Computed values

Task: estimate the RPBE on r2SCAN geometries result for Pd diffusing by the vacancy mechanism in orthorhombic TiSi2 (Cmcm, No. 63) (on Si's site, paired with a vacancy of Si, axes a < c < b) (remark: not checked against measurements; activation energies built on it missed their lab check).
Answer: migration barrier (within the (010) plane) 1.07 eV, upper bound on the migration barrier (in all three dimensions) 2.31 eV and top of the highest hop in which the guest moves (above the lowest guest-vacancy pair) 1.07 eV

Task: estimate the rev-vdW-DF2 result for the band of the Si-O stretch of OH bonded to Si (mixed with the motion of the slab's own bonds; the lower in wavenumber of 2 such; 4 modes per cell) at the reacting site before the step O-H* + SiMe3(NEt2) → O-SiMe2(NEt2)* + CH4 on a-SiO2 (4.1 OH/nm²) (1.5 nm² cell) (remark: not checked against measurements; one small patch, and a learned potential made the glass).
Answer: infrared intensity (per cell, field normal to the surface) 250 km/mol

Task: estimate the rev-vdW-DF2 result for SiH3SiH2 on the (0001) surface of ruthenium precovered with 11.8 fluorine atoms per nm² (1.02 nm² cell) (remark: an adsorbed state may be short-lived).
Answer: shortest bond from adsorbate Si to surface Ru 2.40 Å, shortest bond from adsorbate H to surface Ru 1.76 Å, longest Si-H bond length within the adsorbate 1.67 Å and Si-Si bond length within the adsorbate 2.36 Å

Task: estimate the r2SCAN meta-GGA result for a Zn atom (neighbours O at 1.82, 1.86 and 2.00 Å; nearest metal Zn at 2.81 Å; 2.62 Å from the defect) at an O vacancy (charge +2; the missing O was bonded to 1 In and 3 Zn; nearest metals In at 1.9 Å, Zn at 2.2 Å, Zn at 2.6 Å, Zn at 3.0 Å and Zn at 3.3 Å) in amorphous In-Zn oxide (In:Zn = 1:1) (remark: such values missed their lab check; a learned potential made the glass; includes a lasting rearrangement of the glass).
Answer: quadrupole coupling C_Q of ⁶⁷Zn 53.5 MHz and field-gradient asymmetry η 0.65